DFT results

Crystal & Symmetry & Case & Functional & Remark & Result & experimental value \\
\hline
Sn₂Si₆C₅Ge₃ & P3m1 & - & DFT-r2SCAN & - & near-Fermi-level density of states (DOS, window half-width ≈ 0.4 eV) 0.152 states/eV per atom & - \\
Ti₂Re₂Se₇Te & Pm & - & PBE+D3(BJ) & - & near-Fermi-level density of states (DOS, window half-width ≈ 0.4 eV) 0.463 states/eV per atom & - \\
CuAu-I-type PtMn & - & - & WC & doubtful: the run may have ended in a false, metastable or unconverged electronic or spin state & near-Fermi-level density of states (DOS, window half-width ≈ 0.4 eV) 0.596 states/eV per atom; largest atomic spin magnetic moment 3.469 Bohr magnetons & ordered moment 4.3 μB (for Mn, neutron diffraction) \\
MoC & P63mc & - & RPBE & - & near-Fermi-level density of states (DOS, window half-width ≈ 0.4 eV) 0.516 states/eV per atom & - \\
pyrite-type iridium(IV) sulfide & - & - & optB88-vdW & - & near-Fermi-level density of states (DOS, window half-width ≈ 0.4 eV) 0.677 states/eV per atom & - \\
Cs₄PF & Pmn2₁ & (001)-plane biaxial strain: +1.5% & DFT-PBEsol & - & near-Fermi-level density of states (DOS, window half-width ≈ 0.4 eV) 0.311 states/eV per atom; energy relative to the unstrained structure 1.582 meV atom⁻¹; average in-plane normal stress (+ tensile, − compressive) 0.433 GPa & - \\
Ti₃Al₃C₅ & P6₃/mmc & (0001)-plane biaxial strain: -1% & DFT-r2SCAN & - & near-Fermi-level density of states (DOS, window half-width ≈ 0.4 eV) 0.115 states/eV per atom; energy relative to the unstrained structure 3.767 meV atom⁻¹; average in-plane normal stress (+ tensile, − compressive) -5.681 GPa & - \\
WNbSe₂Te₂ & P3m1 & - & rev-vdW-DF2 & doubtful & near-Fermi-level density of states (DOS, window half-width ≈ 0.4 eV) 0.489 states/eV per atom & - \\
CrOsO₆ & P4/mbm & (001)-plane biaxial strain: -1% & DFT-r2SCAN & - & near-Fermi-level density of states (DOS, window half-width ≈ 0.4 eV) 0.415 states/eV per atom; energy relative to the unstrained structure 2.707 meV atom⁻¹; average in-plane normal stress (+ tensile, − compressive) -3.144 GPa & - \\
Hf₃Ti₂Ga₃ & P6₃/mcm & +1.6% biaxial strain in (0001), no Poisson relaxation & DFT-r2SCAN & doubtful & near-Fermi-level density of states (DOS, window half-width ≈ 0.4 eV) 0.666 states/eV per atom; spin polarization around the Fermi energy -9.45 % & - \\
Hf₅Ga₃ & P6₃/mcm & (0001)-plane biaxial strain: -1.2% & DFT-PBE & - & near-Fermi-level density of states (DOS, window half-width ≈ 0.4 eV) 0.671 states/eV per atom & - \\
Sc₂Fe₃Ga & P6₃/mmc & - & DFT-PBE & - & near-Fermi-level density of states (DOS, window half-width ≈ 0.4 eV) 0.922 states/eV per atom; spin polarization around the Fermi energy -21.61 %; largest atomic spin magnetic moment 1.631 Bohr magnetons & - \\
Ga4Al3N4Sb3 & Cm & - & PBE+D4 & - & near-Fermi-level density of states (DOS, window half-width ≈ 0.4 eV) 0.169 states/eV per atom & - \\
TiTa₅Pt₆ & P2/m & pressure: 12 GPa & DFT-r2SCAN & - & near-Fermi-level density of states (DOS, window half-width ≈ 0.4 eV) 0.550 states/eV per atom & - \\
ZnAl₂P₂I₂ & R3m & - & r²SCAN+rVV10 & - & near-Fermi-level density of states (DOS, window half-width ≈ 0.4 eV) 0.320 states/eV per atom & - \\
W₂V₂Ge₃Si₅ & Pm & - & MS2 & - & near-Fermi-level density of states (DOS, window half-width ≈ 0.4 eV) 0.317 states/eV per atom & - \\
TaReSi & Ima2 & - & LAK & - & near-Fermi-level density of states (DOS, window half-width ≈ 0.4 eV) 0.368 states/eV per atom & - \\
ReMoO₅ & Cc & pressure: 4 GPa & DFT-r2SCAN & doubtful: the average over energy may be far from the value at the Fermi level itself, and can even change the other way & near-Fermi-level density of states (DOS, window half-width ≈ 0.4 eV) 0.352 states/eV per atom & - \\
Ta3AlC2 & P63/mmc & +1% uniaxial strain along [0001] & DFT-PBE & - & near-Fermi-level density of states (DOS, window half-width ≈ 0.4 eV) 0.185 states/eV per atom & - \\
Pt₃CoSi₄ & P2₁/m & - & DFT (LDA) & - & near-Fermi-level density of states (DOS, window half-width ≈ 0.4 eV) 0.249 states/eV per atom & - \\
VSSe & P3m1 & - & PBE+D3(BJ) & - & near-Fermi-level density of states (DOS, window half-width ≈ 0.4 eV) 0.543 states/eV per atom; spin polarization around the Fermi energy -17.09 %; largest atomic spin magnetic moment 0.724 Bohr magnetons & - \\
9R Li & R-3m & - & PBE+D3(BJ) & - & near-Fermi-level density of states (DOS, window half-width ≈ 0.4 eV) 0.473 states/eV per atom & - \\
NbTaO4 & P21/c & at 4 GPa & vdW-DF-cx & - & near-Fermi-level density of states (DOS, window half-width ≈ 0.4 eV) 0.725 states/eV per atom & - \\
GaSc2B3Sb6 & P3m1 & on the lattice of GaAl2B3Sb6 & DFT-PBEsol & - & near-Fermi-level density of states (DOS, window half-width ≈ 0.4 eV) 0.388 states/eV per atom & - \\
L12 lanthanum tristannide & Pm-3m & - & WC & - & near-Fermi-level density of states (DOS, window half-width ≈ 0.4 eV) 0.556 states/eV per atom & - \\
manganese(II) orthosilicate & Fd-3m & using the Co₂SiO₄ cell parameters & DFT-PBEsol & doubtful & near-Fermi-level density of states (DOS, window half-width ≈ 0.4 eV) 0.413 states/eV per atom; spin polarization around the Fermi energy 51.67 % & - \\
Nb₂ZrSiO₈ & Pmm2 & - & DFT-PBEsol & doubtful & near-Fermi-level density of states (DOS, window half-width ≈ 0.4 eV) 0.447 states/eV per atom & - \\
TaNbW2As8 & Cm & - & DFT-PBEsol & - & near-Fermi-level density of states (DOS, window half-width ≈ 0.4 eV) 0.336 states/eV per atom & - \\
CoAgCu & P3m1 & (0001)-plane biaxial strain: -1.5% & DFT-PBE & - & near-Fermi-level density of states (DOS, window half-width ≈ 0.4 eV) 0.781 states/eV per atom; largest atomic spin magnetic moment 1.641 Bohr magnetons; energy relative to the unstrained structure 5.575 meV atom⁻¹; average in-plane normal stress (+ tensile, − compressive) -4.957 GPa & - \\
TiReS₃Se & P3m1 & (0001)-plane biaxial strain: -2% & DFT (LDA) & doubtful & near-Fermi-level density of states (DOS, window half-width ≈ 0.4 eV) 0.614 states/eV per atom & - \\
C14 zirconium dialuminide & - & pressure: 4.5 GPa & LDA (VWN) & - & near-Fermi-level density of states (DOS, window half-width ≈ 0.4 eV) 0.370 states/eV per atom & - \\
In₅GaSb₆ & C2/m & - & PBEsol+D3 & doubtful & near-Fermi-level density of states (DOS, window half-width ≈ 0.4 eV) 0.546 states/eV per atom & - \\